Calculated properties

Hg4SiSe6 (Cc); r²SCAN+rVV10; electron density of states mass: 0.088 m_e; effective density of conduction states at 300 K: 6.5e+17 per cm³; distance to the next conduction band: 1.34 eV; hole mass: 0.92 m_e; hole density of states mass: 1.3 m_e; effective density of valence states at 300 K: 3.6e+19 per cm³